Simulation summary

| Formula | Symmetry | Functional | Result | experiment |
|---|---|---|---|---|
| ZrRh₂ | Fd-3m | r2SCAN | crystallographic density Dx 10.04 g/cm3; formation energy with respect to competing phases 180 meV atom⁻¹; E_coh 6.17 eV per atom; density of states at the Fermi energy 1.04 per eV per atom | - |
| K₅Co₂F₁₂ | C2/m | r2SCAN+U | crystallographic density Dx 2.91 g/cm3; formation energy with respect to competing phases 18 meV atom⁻¹ | - |
| Cs₂NiO₂(O₂) | C2/c | r2SCAN+U | crystallographic density Dx 4.10 g/cm3; formation energy with respect to competing phases 29 meV atom⁻¹ | - |
| TmPtTl | P-62m | PBE | crystallographic density Dx 14.29 g/cm3; formation energy with respect to competing phases 107 meV atom⁻¹; density of states at the Fermi energy 0.77 per eV per atom | - |
| FeV2Se4 | Cm | r2SCAN | crystallographic density Dx 5.85 g/cm3; formation energy with respect to competing phases 16 meV atom⁻¹; E_coh 4.26 eV per atom | - |
| stannite Cu₂MnSnSe₄ | I-42m | r2SCAN+rVV10 | crystallographic density Dx 5.48 g/cm3 | density = 5.42 g/cm³ (tetragonal, experimental density) |
| Cr₃As | Pm-3n | PBE | crystallographic density Dx 8.02 g/cm3; formation energy with respect to competing phases 36 meV atom⁻¹; E_coh 3.90 eV per atom; density of states at the Fermi energy 0.81 per eV per atom | - |
| SrV₂O₄ | C2/m | PBE | crystallographic density Dx 4.72 g/cm3; formation energy with respect to competing phases 126 meV atom⁻¹; E_coh 5.96 eV per atom | - |